Calculated properties

Si4GeC3 [#215], nitrogen-on-carbon substitution (NC), 8.33% N by WC => electronic density of states near the Fermi level (within about 0.4 eV) 0.061 states/eV per atom
tungsten mononitride [#186], (10-10)-oriented surface, 7.6 Å film by PBE => electronic density of states near the Fermi level (within about 0.4 eV) 0.594 states/eV per atom